[DFT-r2SCAN] amorphous In-Ga-Zn oxide (In:Ga:Zn = 1:3:6), O atom (bonded to 1 In, 1 Ga and 1 Zn; 3.08 Å from the defect) at interstitial H (charge +1; as a hydroxyl; nearest metals Ga at 2.4 Å, In at 2.6 Å, In at 2.6 Å, Zn at 2.7 Å and Zn at 2.9 Å) (remark: not checked against measurements; a learned potential made the glass; without the cell's charged background, about 0.2 eV higher per unit of positive charge; with the core hole its sign may differ): initial-state O 1s core-level binding energy shift relative to the O average in the defect-free film = -0.16 eV, O 1s BE shift (initial state only, same atom, defective minus pristine) = 0.09 eV
[DFT-r2SCAN] a-In–Ga–Zn–O with cation ratio In:Ga:Zn = 4:1:1, O atom (neighbours In at 2.14 Å (which has 5 O), In at 2.18 Å (5 O), In at 2.22 Å (4 O), In at 2.23 Å (5 O); 2.48 Å from the defect) at an O vacancy (charge 0; the missing O was bonded to 3 In; nearest metals In at 1.5 Å, In at 1.9 Å, In at 2.9 Å, In at 3.5 Å and In at 3.7 Å) (remark: not checked against measurements; a learned potential made the glass; the structure isn't a minimum in HSE06; with the core hole its sign may differ): initial-state O 1s core-level binding energy shift relative to the O average in the defect-free film = 0.39 eV, O 1s BE shift (initial state only, same atom, defective minus pristine) = 0.24 eV
[DFT-r2SCAN] amorphous-phase In2O3, O atom (bonded to 3 In; to 4 In without the defect; 3.66 Å from the defect) at interstitial H (charge +1; as a hydroxyl; nearest metals In at 2.5 Å, In at 2.6 Å, In at 2.7 Å, In at 2.7 Å and In at 2.7 Å) (remark: not checked against measurements; a learned potential made the glass; without the cell's charged background, about 0.2 eV higher per unit of positive charge; with the core hole its sign may differ): initial-state O 1s core-level binding energy shift relative to the O average in the defect-free film = -0.52 eV, O 1s BE shift (initial state only, same atom, defective minus pristine) = -0.38 eV
[DFT-r2SCAN] a-InZnO (In:Zn = 5:1), O atom (bonded to 4 In; 2.79 Å from the defect) at interstitial H (charge +1; as a hydroxyl; nearest metals In at 2.6 Å, In at 2.7 Å, In at 2.7 Å, In at 2.8 Å and In at 3.0 Å) (remark: not checked against measurements; a learned potential made the glass; without the cell's charged background, about 0.2 eV higher per unit of positive charge; with the core hole its sign may differ): initial-state O 1s core-level binding energy shift relative to the O average in the defect-free film = 0.22 eV, O 1s BE shift (initial state only, same atom, defective minus pristine) = 0.10 eV
[DFT-r2SCAN] low-density a-InGaZnO4 model with ρ = 5.53 g·cm⁻³, O atom (neighbours Ga at 1.77 Å (which has 3 O), In at 2.18 Å (5 O), In at 2.21 Å (5 O); 2.66 Å from the defect) at an O vacancy (charge +2; the missing O was bonded to 1 In, 1 Ga and 2 Zn; nearest metals Ga at 2.4 Å, In at 2.5 Å, Zn at 2.5 Å, Zn at 2.8 Å and Ga at 3.2 Å) (remark: not checked against measurements; a learned potential made the glass; without the cell's charged background, about 0.2 eV higher per unit of positive charge; with the core hole its sign may differ): initial-state O 1s core-level binding energy shift relative to the O average in the defect-free film = 0.50 eV, O 1s BE shift (initial state only, same atom, defective minus pristine) = 1.01 eV
[DFT-r2SCAN] a-InZnO (In:Zn = 1:5), O atom (bonded to 4 Zn; 3.11 Å from the defect) at an O vacancy holding one H (charge -1; as H on metal; the missing O was bonded to 1 In and 3 Zn; nearest metals Zn at 1.8 Å, Zn at 2.2 Å, In at 2.3 Å, Zn at 2.5 Å and Zn at 3.1 Å) (remark: not checked against measurements; a learned potential made the glass; it may ionize in a larger cell; metals trap two of the electrons, and in HSE06 such forms are almost never as stable as charge +1; without the cell's charged background, about 0.2 eV higher per unit of positive charge; with the core hole its sign may differ): initial-state O 1s core-level binding energy shift relative to the O average in the defect-free film = 0.50 eV, O 1s BE shift (initial state only, same atom, defective minus pristine) = 0.13 eV
[DFT-r2SCAN] amorphous In-Ga oxide (In:Ga = 1:1), O atom (bonded to 3 In; 2.45 Å from the defect) at an O vacancy (charge 0; the missing O was bonded to 3 In and 1 Ga; nearest metals Ga at 1.7 Å, In at 2.0 Å, In at 2.5 Å, In at 2.7 Å and In at 3.2 Å) (remark: not checked against measurements; a learned potential made the glass; it may ionize in a larger cell; with the core hole its sign may differ): initial-state O 1s core-level binding energy shift relative to the O average in the defect-free film = -0.25 eV, O 1s BE shift (initial state only, same atom, defective minus pristine) = 0.25 eV
[DFT-r2SCAN] amorphous Ga-Zn oxide (Ga:Zn = 5:1), O atom (bonded to 4 Ga; to 3 Ga without the defect; 2.34 Å from the defect) at interstitial H (charge -1; as H on metal; nearest metals Ga at 1.7 Å, Ga at 2.0 Å, Ga at 2.2 Å, Ga at 2.7 Å and Ga at 2.9 Å) (remark: not checked against measurements; a learned potential made the glass; usually not the lowest form at this charge; without the cell's charged background, about 0.2 eV higher per unit of positive charge; with the core hole its sign may differ): initial-state O 1s core-level binding energy shift relative to the O average in the defect-free film = -0.49 eV, O 1s BE shift (initial state only, same atom, defective minus pristine) = -0.28 eV